In the lab, bulk SnS (orthorhombic, Pnma) shows a band gap of 1.08 eV (single crystal, 300 K, indirect, optical absorption). According to HSE06@PBE, a (0 1 0)-oriented surface of SnS (Pnma, #62) (8.1-Å-thick slab) has a theoretical band gap of 1.67 eV.